Crystal & Case & Method & O Bader charge (one atom, 2.8 Å from the defect center) [e] & Sc Bader charge (one atom, 2.8 Å from the defect center) [e] & O Bader charge (one atom, 3.0 Å from the defect center) [e] & Sc Bader charge (one atom, 3.0 Å from the defect center) [e] & Average net Bader charge of 2 scandium atoms at a distance of 3.1 Å from the defect centre [e] & O Bader charge (one atom, 3.2 Å from the defect center) [e] \\
\hline
C-type Sc$_2$O$_3$ & hydrogen interstitial neighboring an aluminum dopant on a scandium site, charge q = +1, host site Sc (CN 6, d(Sc–O) = 2.12 Å) & r2SCAN & -1.40 & 2.07 & -1.47 & 2.05 & 2.08 & -1.39 \\